Computed values

| formula | space group | case | theory | volume [Å³/atom] |
|---|---|---|---|---|
| Y$_4$HfZr$_3$Sb$_4$ | C2/m, monoclinic | - | GAM | 25.3 |
| LaAuGa$_6$ | P4/mmm, tetragonal | at a pressure of 15 GPa | r2SCAN+SOC | 17.2 |